Simulation summary

GGA-PBEsol gives the band of the O-H stretch of OH bonded to Ru and Si (one mode per cell) at the reacting site after the step O-Ru(C5H5)* + HCOOH → O-Ru(O2CH)* + CpH (earlier: RuCp2 binds at O-H and loses Cp as CpH) on (101)-oriented alpha-cristobalite SiO2 with 4.9 Q3 Si-OH surface sites per nm² (computational cell 1.6 nm² in area) (remark: such values missed their lab check in r2SCAN+rVV10; the product may have lower forms) a harmonic frequency ω of 3659 1/cm.
r2SCAN on HSE06 geometries gives a Zn–Zn defect pair (Zn(Al)–Zn(Al)) in AlN (charge -1, spin 1/2, about Cs symmetry, nucleus: N with 3 Al at 1.85 to 1.88 Å and 1 Zn at 2.00 Å, 3.21 Å from the atom with the most spin, mean of 2 alike) (remark: in a test radical the isotropic part was over 25% off the all-electron value) an isotropic part of the nitrogen-14 hyperfine tensor of 4.96 MHz and a ¹⁴N dipolar HFCC A_dip (A∥ = A_iso + 2A_dip) of 3.38 MHz.
RPBE on rescaled r2SCAN geometries gives a self-supporting film (orientation (0001), thickness 0.65 nm) of Os (P6_3/mmc) (slab of 3 atomic layers, ordered F adlayer (7.7 atoms/nm²) on the top surface) a density of states at the Fermi energy per conductor atom of 0.600 states/(eV atom).
PBEsol ΔSCF on r2SCAN+rVV10 geometries predicts that an O atom (in C3NiO3; bonded to C; O-C 1.13 Å) of the adsorbed product of the step Ni(CO)4 → Ni(CO)3* + CO* on pristine platinum (111) substrate (adsorbate coverage of 0.94 per nm²) (remark: its lab check passed, but had no case like this; the program warned about the relaxation's electronic state; the product may have lower forms; a charge-transfer final state, so the main line may lie higher) has an O 1s core-level binding energy relative to E_F (calibrated against one experimental peak) of 532.70 eV.
RPBE ΔSCF on r2SCAN+rVV10 geometries gives a surface Co atom (bonded to 9 Co, and to N of the adsorbate; 0.2 Å above the adsorbate-free surface's top heavy atom) beside intact adsorbed HNMe2 on pristine cobalt (0001) substrate (adsorbate coverage of 1.19 per nm²) (remark: its lab check passed, but had no case like this; its calibration, in a metal, may not carry over; about the mean of a spin-split line) a Co 2p3/2 core-level binding energy relative to E_F (calibrated against one experimental peak) of 778.18 eV.
r²SCAN predicts that a Ga atom (bonded to 4 O and 1 H; to 5 O without the defect; 1.92 Å from the defect) at an O vacancy holding one H (charge -1; as H on metal; the missing O was bonded to 1 In, 2 Ga and 1 Zn; nearest metals Zn at 1.6 Å, Ga at 2.0 Å, Ga at 2.1 Å, In at 2.5 Å and Ga at 2.9 Å) in amorphous In-Ga-Zn-O (In:Ga:Zn = 2:3:1) (remark: such values missed their lab check; a learned potential made the glass; it may ionize in a larger cell; metals trap two of the electrons, and in HSE06 such forms are almost never as stable as charge +1) has a ⁷¹Ga C_Q of 23.1 MHz and a η_Q of 0.70.
r²SCAN predicts that an O atom (neighbours Ga at 1.84 Å (which has 4 O), Ga at 1.87 Å (3 O), Zn at 1.94 Å (5 O); 3.18 Å from the defect) at an O vacancy holding one H (charge 0; as H on metal; the missing O was bonded to 1 Ga and 3 Zn; nearest metals Zn at 1.7 Å, Zn at 1.9 Å, Ga at 2.1 Å, Zn at 2.2 Å and In at 3.4 Å) in amorphous InGaZnO4 (remark: not checked against measurements; a learned potential made the glass; it may ionize in a larger cell; this form is never the stable one in HSE06) has an isotropic component of the ¹⁷O hyperfine tensor of -40.0 MHz, a principal ¹⁷O HFCC (smallest in magnitude) of -27.6 MHz, an intermediate-magnitude principal component of the oxygen-17 hyperfine interaction of -27.8 MHz and a ¹⁷O hyperfine principal value (largest in magnitude) of -64.5 MHz.
harmonic transition-state theory on rev-vdW-DF2 gives the reaction CH3OH* → CH2OH* + H* on Mo(110) precovered with 5.3 Cl per nm² (1.12 nm² cell) (remark: this method missed its lab check on clean surfaces' barriers; the barrier may be too high, as the path starts above the reactants' lowest state) a log10 k_fwd (s⁻¹) at 200 °C of 4.1, a log10 k_fwd (s⁻¹) at 300 °C of 5.6 and a log10 k_fwd (s⁻¹) at 400 °C of 6.7.